Computed values

| Compound | Space group | Theory | Calculated electronic band gap Eg with SOC included [eV] |
|---|---|---|---|
| Au6MgSc | C2/m, monoclinic | r²SCAN | 0.00 |
| PtCu5 | Cm | r²SCAN | 0.00 |
| eta-Co3W3C | - | r²SCAN | 0.00 |
| PtPdV6 | Pm-3, cubic | r²SCAN | 0.00 |